Computed values

Crystal & Space group & Case & Method & Result & measured \\
\hline
TlTaS$_{3}$ & Pnma, No. 62 & - & r2SCAN+rVV10 & density 6.96 g cm⁻³; E$_{compound}$ − E$_{competing}$ phases -36 meV atom⁻¹; cohesion energy 4.94 eV/atom & - \\
Ba$_{4}$BiInO$_{8}$ & Cmmm, No. 65 & - & HSE06 & computed electronic band gap 2.6 eV & - \\
chalcopyrite CdGeP2 & I-42d & - & r²SCAN & computed minimum direct band gap 1.25 eV & band gap = 1.72 eV (chalcopyrite, 300 K, direct, undoped) \\
CaPd$_{2}$Cu & I4/mmm, No. 139 & - & r²SCAN & magnetization M 0.0 Bohr magnetons per atom & - \\
SrMnGe2O6 & C2/c & - & HSE06 & computed minimum direct band gap 3.00 eV; density 4.85 g cm⁻³; E$_{compound}$ − E$_{competing}$ phases -14 meV atom⁻¹ & - \\
η-Ta2N3 & Pnma & dilute He solute & r²SCAN & E$_{sol}$(He_N) 2.03 eV; enthalpy of solution of He substituting for N at the solubility limit 2.03 eV; volume change per He atom substituting for N 4.8 Å^3 & - \\
Ba$_{24}$Pt$_{3}$ZrTi$_{20}$O$_{72}$ & P3m1, No. 156 & - & r²SCAN & magnetization M 0.0 Bohr magnetons per atom & - \\
CrVO$_{3}$ & R3c, No. 161 & (10$\bar{1}$4)-oriented surface & r2SCAN+U+rVV10 & surface energy 1.9 J/m^2 & - \\